Formula & Symmetry & Case & Method & Result \\
\hline
MgBeO$_{2}$ & Cm & - & HSE06+BSE & binding energy of the lowest zero-momentum exciton 0.574 eV; E$_{opt}$ (first bright exciton) 5.607 eV; refractive index at 589 nm including excitonic effects 1.786 \\
Cs$_{3}$SO$_{4}$Cl & P$\bar{4}$3m & - & HSE06+BSE & binding energy of the lowest zero-momentum exciton 1.299 eV; refractive index at 589 nm including excitonic effects 1.630 \\
ZrGeO4 & I41/a & -0.75% biaxial strain in the (001) plane & HSE06+BSE & binding energy of the lowest zero-momentum exciton 0.534 eV; E$_{opt}$ (first bright exciton) 5.542 eV; refractive index at 589 nm including excitonic effects 2.182 \\
Li2TaNb5O16 & P1 & - & HSE06+BSE & binding energy of the lowest zero-momentum exciton 0.637 eV; E$_{opt}$ (first bright exciton) 3.991 eV; refractive index at 589 nm including excitonic effects 2.376 \\